| compound | case | theory | remark | result |
|---|---|---|---|---|
| unsupported (112) nanosheet comprising 10 cationic layers of t-HfO2 (P42/nmc) | clean slab, indexed to a 3.6 × 3.6 × 5.2 Å bulk cell | one-shot HSE06 on r2SCAN+rVV10 orbitals and geometries | not checked against measurements | E(parent bulk) − E(monoclinic P21/c bulk) 155.5 meV per cation |
| unsupported (110) nanosheet comprising 6 cationic layers of t-Hf0.5Zr0.5O2 (P42/nmc) | Miller indices referred to a 3.6 × 3.6 × 5.2 Å cell, alternating Hf and Zr planes, 1 O adsorbed as peroxide per 26 Å² cell on each surface | r2SCAN+rVV10 | not checked against measurements | E(parent bulk) − E(monoclinic P21/c bulk) 94.9 meV per cation |
| polar o-phase (Pca21) ZrO2 (111) film with 5 layers of metal ions and vacuum on both sides | polar direction [001], 1×2 periodicity, adsorbed F⁻ (positive face) and F substituting for lattice O (negative face), each at 1 per 92 Å² cell | PBEsol on r2SCAN+rVV10 geometries | not checked against measurements | E(parent bulk) − E(monoclinic P21/c bulk) 52.3 meV per cation; vacuum level difference between the polar faces (positive minus negative) -0.48 eV |